Task: estimate the WC result for B3 zinc(II) oxide.
Answer: Hill shear modulus 34.56 GPa, VRH Young's modulus 96.36 GPa and elastic stiffness c44 60.96 GPa
Measurements on ZnO (P63mc) find a Young's modulus of 124 GPa (298 K). Measurements on ZnO (zincite, P63mc) find a shear modulus of 44.2 GPa (polycrystal, 298 K, 99% dense, ultrasonic interferometry).

Q: What does SevenNet-0 (machine-learned potential) give for Ge$_{11}$C (space group P3m1)?
A: The Hill shear modulus is 18.98 GPa, the VRH Young's modulus is 51.13 GPa, the elastic stiffness c11 is 71.01 GPa, the elastic stiffness c12 is 42.34 GPa, the elastic stiffness c13 is 43.65 GPa and the elastic stiffness c33 is 110.2 GPa.

Q: What does DFT (r2SCAN) give for Sr$_2$Ca$_2$Bi$_2$O (space group Imm2)?
A: The Hill shear modulus is 26.96 GPa and the VRH Young's modulus is 65.74 GPa.

Task: estimate the DFT (PBEsol) result for SrTaNO$_2$ (space group Pmc2$_1$).
Answer: Hill shear modulus 93.96 GPa, VRH Young's modulus 238.0 GPa, relative energy E$_{rel}$ (reference: C2/m structure) -16.57 meV atom⁻¹, Poisson's ratio (Hill) 0.266 and polycrystalline longitudinal sound velocity 6.077 km/s

Task: estimate the GFN1-xTB (tight binding) result for Al2PAs (space group P-4m2).
Answer: Hill shear modulus 33.45 GPa, VRH Young's modulus 86.40 GPa, elastic stiffness c11 122.2 GPa, elastic stiffness c12 31.47 GPa, elastic stiffness c13 54.08 GPa and elastic stiffness c33 97.71 GPa

Task: estimate the EAM (force field) result for NiPtCuAl (space group F$\bar{4}$3m).
Answer: Hill shear modulus 30.65 GPa, VRH Young's modulus 86.11 GPa, elastic stiffness c11 158.8 GPa, elastic stiffness c12 146.8 GPa, elastic stiffness c44 75.68 GPa and Poisson's ratio (Hill) 0.405

Q: What does DFT (PBEsol) give for 4H-zinc(II) sulfide (initialized in form 1 of P63mc)?
A: The Hill shear modulus is 33.64 GPa, the VRH Young's modulus is 90.67 GPa, the elastic stiffness c11 is 142.8 GPa, the elastic stiffness c12 is 82.66 GPa and the elastic stiffness c13 is 67.68 GPa.
When ZnS (phase not stated) is measured, the shear modulus is 33 GPa (ceramic, 293 K, polycrystal average computed from measured single-crystal data). When ZnS (zinc blende, F-43m) is measured, the Young's modulus is 74.5 GPa.

Q: What does MACE-MPA-0 (machine-learned potential) give for CoNi2Cu (space group P2/m)?
A: The Hill shear modulus is 86.94 GPa, the VRH Young's modulus is 226.1 GPa, the Poisson's ratio (Hill) is 0.300, the polycrystalline longitudinal sound velocity is 5.852 km/s, the polycrystalline shear wave velocity is 3.125 km/s and the elastic Debye temperature θ$_D$ is 464.7 K.

Task: estimate the PET-OMat-S (machine-learned potential) result for ordered In$_{0.5}$Al$_{0.25}$Ga$_{0.25}$Sb$_{0.75}$As$_{0.25}$ (space group Cm).
Answer: Hill shear modulus 23.62 GPa, VRH Young's modulus 60.12 GPa, Poisson's ratio (Hill) 0.273, Vickers hardness (empirical model) 3.566 GPa, polycrystalline longitudinal sound velocity 3.863 km/s and polycrystalline shear wave velocity 2.159 km/s

Task: estimate the DFT (PBE) result for HgSnNAs (space group P3m1) (remark: doubtful).
Answer: Hill shear modulus 21.61 GPa, VRH Young's modulus 57.38 GPa, elastic stiffness c11 100.6 GPa, elastic stiffness c12 41.07 GPa, elastic stiffness c13 27.19 GPa and elastic stiffness c33 107.8 GPa

Q: What does PET-OMat-S (machine-learned potential) give for Ti$_6$AlBSb (space group P$\bar{6}$)?
A: The Hill shear modulus is 75.70 GPa, the VRH Young's modulus is 187.9 GPa, the elastic stiffness c11 is 218.1 GPa, the elastic stiffness c12 is 75.45 GPa, the elastic stiffness c13 is 78.92 GPa and the elastic stiffness c33 is 187.5 GPa.

Task: estimate the GFN1-xTB (tight binding) result for In$_3$PAs$_2$ (space group P3m1).
Answer: Hill shear modulus 15.94 GPa, VRH Young's modulus 43.78 GPa, elastic stiffness c11 81.60 GPa, elastic stiffness c12 48.19 GPa, elastic stiffness c13 41.67 GPa and elastic stiffness c33 91.22 GPa

Task: estimate the SevenNet-0 (machine-learned potential) result for Cs$_2$PNO$_6$ (space group Pm).
Answer: Hill shear modulus 4.40 GPa and VRH Young's modulus 11.95 GPa

Task: estimate the PET-OMat-S (machine-learned potential) result for CoNi7Si3Ge (space group Pm).
Answer: Hill shear modulus 66.37 GPa and VRH Young's modulus 178.3 GPa

Q: What does MACE-MPA-0 (machine-learned potential) give for Y$_2$Sc$_5$N$_7$ (space group Immm)?
A: The Hill shear modulus is 145.2 GPa and the VRH Young's modulus is 345.0 GPa.

Task: estimate the SevenNet-l3i5 (machine-learned potential) result for ordered Mg$_{0.5}$Zn$_{0.5}$Se (space group P3m1).
Answer: Hill shear modulus 17.26 GPa, VRH Young's modulus 46.28 GPa, elastic stiffness c11 71.16 GPa, elastic stiffness c12 38.30 GPa, elastic stiffness c13 32.18 GPa and elastic stiffness c33 89.21 GPa

Q: What does SevenNet-0 (machine-learned potential) give for Sc$_4$LiPb (space group P$\bar{6}$m2)?
A: The Hill shear modulus is 8.30 GPa, the VRH Young's modulus is 23.71 GPa, the elastic stiffness c11 is 72.56 GPa, the elastic stiffness c12 is 66.73 GPa, the elastic stiffness c13 is 29.30 GPa and the elastic stiffness c33 is 98.88 GPa.

Task: estimate the PET-OMAD-S (machine-learned potential) result for Ga$_8$P$_5$N$_2$Sb (space group R3m).
Answer: Hill shear modulus 36.95 GPa, VRH Young's modulus 96.74 GPa, elastic stiffness c11 131.1 GPa, elastic stiffness c12 64.01 GPa, elastic stiffness c13 49.51 GPa and elastic stiffness c33 174.4 GPa

Q: What does DFT (PBE) give for zinc-blende magnesium selenide?
A: The Hill shear modulus is 16.20 GPa, the VRH Young's modulus is 43.44 GPa, the Poisson's ratio (Hill) is 0.341, the polycrystalline longitudinal sound velocity is 4.584 km/s, the polycrystalline shear wave velocity is 2.254 km/s and the elastic Debye temperature θ$_D$ is 251.5 K.

Task: estimate the PET-OMat-S (machine-learned potential) result for Zr$_4$Al$_2$CN (space group P$\bar{3}$m1).
Answer: Hill shear modulus 82.48 GPa, VRH Young's modulus 202.3 GPa, elastic stiffness c11 232.0 GPa, elastic stiffness c12 75.11 GPa, elastic stiffness c13 67.04 GPa and elastic stiffness c33 227.0 GPa

Task: estimate the MACE-MPA-0 (machine-learned potential) result for ScAlO3 (space group R32).
Answer: Hill shear modulus 97.54 GPa, VRH Young's modulus 249.9 GPa, elastic stiffness c11 350.8 GPa, elastic stiffness c12 144.8 GPa, elastic stiffness c13 108.7 GPa and elastic stiffness c33 297.9 GPa
Experiment gives ScAlO3 (perovskite, Pnma) a shear modulus of 140 GPa (isotropic aggregate value).

Task: estimate the MACE-MPA-0 (machine-learned potential) result for Ti$_2$W$_2$C$_3$N (space group Fmm2).
Answer: Hill shear modulus 132.3 GPa, VRH Young's modulus 350.2 GPa, Poisson's ratio (Hill) 0.324, polycrystalline longitudinal sound velocity 7.005 km/s, polycrystalline shear wave velocity 3.577 km/s and elastic Debye temperature θ$_D$ 548.2 K

Task: estimate the PET-OMAD-S (machine-learned potential) result for Al2NP (space group R3m).
Answer: Hill shear modulus 57.81 GPa, VRH Young's modulus 148.5 GPa, elastic stiffness c11 186.1 GPa, elastic stiffness c12 69.36 GPa, elastic stiffness c13 65.79 GPa and elastic stiffness c33 270.8 GPa

Q: What does MACE-MPA-0+D3(BJ) (machine-learned potential) give for Hg$_4$BeTe$_5$ (space group Imm2)?
A: The Hill shear modulus is 14.32 GPa, the VRH Young's modulus is 38.64 GPa, the Poisson's ratio (Hill) is 0.349, the polycrystalline longitudinal sound velocity is 2.874 km/s, the polycrystalline shear wave velocity is 1.384 km/s and the elastic Debye temperature θ$_D$ is 145.6 K.

Task: estimate the MACE-MPA-0 (machine-learned potential) result for Mn$_3$CoO$_4$ (space group R$\bar{3}$m).
Answer: Hill shear modulus 59.46 GPa, VRH Young's modulus 159.9 GPa, elastic stiffness c11 259.0 GPa, elastic stiffness c12 133.5 GPa, elastic stiffness c13 116.5 GPa and elastic stiffness c33 290.7 GPa

Q: What does MACE-MPA-0 (machine-learned potential) give for VMoB4 (space group Pmmm)?
A: The Hill shear modulus is 228.4 GPa and the VRH Young's modulus is 556.6 GPa.

Task: estimate the PET-MAD-S 1.6 (machine-learned potential) result for CdBe$_4$SSe$_4$ (space group Imm2).
Answer: Hill shear modulus 42.94 GPa, VRH Young's modulus 107.8 GPa, Poisson's ratio (Hill) 0.256, polycrystalline longitudinal sound velocity 5.433 km/s, polycrystalline shear wave velocity 3.112 km/s and elastic Debye temperature θ$_D$ 388.6 K

Q: What does SevenNet-l3i5 (machine-learned potential) give for Ti$_3$Mo$_3$Al$_2$C$_4$ (space group P$\bar{3}$m1)?
A: The Hill shear modulus is 79.26 GPa, the VRH Young's modulus is 207.6 GPa, the elastic stiffness c11 is 280.3 GPa, the elastic stiffness c12 is 114.5 GPa, the elastic stiffness c13 is 138.0 GPa and the elastic stiffness c33 is 301.5 GPa.

Task: estimate the PET-OMat-S (machine-learned potential) result for Ni3PdGeSi3 (space group Pm).
Answer: Hill shear modulus 55.16 GPa, VRH Young's modulus 147.3 GPa, Poisson's ratio (Hill) 0.336, polycrystalline longitudinal sound velocity 5.695 km/s, polycrystalline shear wave velocity 2.832 km/s and elastic Debye temperature θ$_D$ 399.8 K

Q: What does SevenNet-0 (machine-learned potential) give for Zr$_3$Sn$_3$N$_8$ (space group R$\bar{3}$m)?
A: The Hill shear modulus is 66.92 GPa, the VRH Young's modulus is 179.3 GPa, the elastic stiffness c11 is 274.7 GPa, the elastic stiffness c12 is 135.3 GPa, the elastic stiffness c13 is 141.0 GPa and the elastic stiffness c33 is 292.2 GPa.

Task: estimate the SevenNet-0 (machine-learned potential) result for γ-MoC (space group P-6m2).
Answer: Hill shear modulus 135.9 GPa, VRH Young's modulus 361.3 GPa, elastic stiffness c11 469.3 GPa, elastic stiffness c12 258.9 GPa, elastic stiffness c13 262.2 GPa and elastic stiffness c33 725.9 GPa

Task: estimate the DFT (PBEsol) result for Al$_3$P$_2$Sb (space group P3m1).
Answer: Hill shear modulus 37.24 GPa, VRH Young's modulus 95.15 GPa, elastic stiffness c11 126.1 GPa, elastic stiffness c12 45.31 GPa, elastic stiffness c13 39.22 GPa and elastic stiffness c33 142.9 GPa